Calculated properties

[r2SCAN] Zr3Tc2Tl in P4/mmm, tetragonal: shear modulus = 54 GPa, Young's modulus = 144 GPa
[r2SCAN] Er5Sc2Pd2Te2 in Imm2, (010) surface: work function = 3.53 eV